gas-phase dissociation WPhF5⁺ (rearranged) → WPhF4⁺ + F | ωB97M-V//ωB97X-D3(BJ) (remark: not checked against measurements) | reaction energy for dissociation at 0 K 2.95 eV